DFT results

r²SCAN+rVV10 gives the reaction Al* + 3 F* + 3 C2H6(g) → Al vacancy + Al(C2H5)3(g) + 3 HF(g) at a top Al atom (originally bonded to 5 F) on (112̄0)-oriented α-AlF₃ (surface area of 1.39 nm² per cell) (remark: this method missed its lab check on which materials etch) an overall reaction energy per atom removed of 10.55 eV.